Simulation summary

Q: What does rev-vdW-DF2 give for LaBiO2IBr (space group Imm2)?
A: The formation enthalpy is -2.22 eV atom⁻¹.

Q: What does LDA give for a neutral Sb vacancy (site 2 of 7) in GaAl₆Sb₇ (space group R3m) (42-atom supercell, elemental reference states) (remark: doubtful: it includes the strain energy of another functional's geometry)?
A: The defect formation enthalpy ΔHf is 3.86 eV.

Q: What does optPBE-vdW give for Cl at the Ge position in cubic antiperovskite Ca₃GeO (space group Pm3̄m) (1 of 8 replaced) (remark: doubtful)?
A: The M_tot per cell is 0.346 Bohr magnetons and the maximum atom-resolved spin moment is 0.011 Bohr magnetons.

Q: What does rVV10 give for Cu at the Mg position in MgB₄ (space group Pnma) (1 of 8 replaced) (remark: doubtful: it includes the strain energy of another functional's geometry)?
A: The energy of substitution is 1.72 eV.

Task: estimate the rev-vdW-DF2 result for the (010) surface plane of TaRh₂ (space group Cmmm) (film 11.9 angstroms in thickness).
Answer: work function Φ 4.99 eV

Task: estimate the PBEsol result for the (11-20) surface of Ce2In (space group P63/mmc) (5.4 Å film).
Answer: surface energy per unit area 0.76 J m⁻²

Task: estimate the r2SCAN result for CaMgGa₃ (space group I4̄m2).
Answer: electronic density of states near the Fermi level (within about 0.2 eV) 0.219 states/eV per atom

Task: estimate the HSE06 result for MoPO4F (space group C2/c).
Answer: maximum atom-resolved spin moment 1.726 Bohr magnetons